First-principles data

| crystal | space group | case | theory | remark | result |
|---|---|---|---|---|---|
| Ta5As2P3 | P-6m2 | S substituting for P (site 2 of 2), 1 in 9 | DFT-r2SCAN | - | density of states within about 0.4 eV of the Fermi energy 0.172 states/eV per atom |
| CuPd3O6 | #65 | neutral Cu-on-Pd antisite defect (4-fold site), supercell of 30 atoms | BEEF-vdW | - | density of states within about 0.4 eV of the Fermi energy 0.346 states/eV per atom |
| Pd3Pt12Cr | #123 | Fe at the Pt position (site 2 of 5), dopant: Fe, 4.17% | DFT-PBEsol | doubtful | density of states within about 0.4 eV of the Fermi energy 1.323 states/eV per atom |
| Cu3AsS4 | #215 | Ni at the Cu position, substituted fraction x = 1/12 | DFT-r2SCAN | - | density of states within about 0.4 eV of the Fermi energy 0.392 states/eV per atom |
| CuSr2Si | #160 | - | optB88-vdW | - | density of states within about 0.4 eV of the Fermi energy 0.619 states/eV per atom |
| CrMoW3N5 | #156 | Ta at the Mo position, substituted fraction x = 1/4 | DFT-PBEsol | - | density of states within about 0.4 eV of the Fermi energy 0.603 states/eV per atom |
| ordered Zr0.2Ti0.8Se2 | #164 | neutral Se self-interstitial, supercell of 45 atoms | rMS-RPBEl | - | density of states within about 0.4 eV of the Fermi energy 0.286 states/eV per atom |
| ordered Mg2.5Zn0.5Ga2 | #123 | neutral Zn-on-Ga antisite defect (site 2 of 2), supercell of 40 atoms | HSEsol | - | density of states within about 0.4 eV of the Fermi energy 0.306 states/eV per atom |
| Bi2Sn3As6 | Cm | V substituting for Sn (site 3 of 3), 1 in 9 | DFT-HSE06 | - | density of states within about 0.4 eV of the Fermi energy 0.226 states/eV per atom; spin polarization ratio near the Fermi energy 12.15 %; net spin magnetisation per cell 3.017 Bohr magnetons; maximum local spin moment 2.639 Bohr magnetons |
| Mg4SrGe3 | #123 | - | DFT-PBEsol | - | density of states within about 0.4 eV of the Fermi energy 0.204 states/eV per atom |
| AlCu7 | #225 | Zn at the Al position, substituted fraction x = 1/4 | DFT (LDA) | - | density of states within about 0.4 eV of the Fermi energy 0.285 states/eV per atom |
| RuSc6P2 | #157 | Hf at the Sc position (11-fold site), substituted fraction x = 1/18 | optB86b-vdW | - | density of states within about 0.4 eV of the Fermi energy 0.964 states/eV per atom |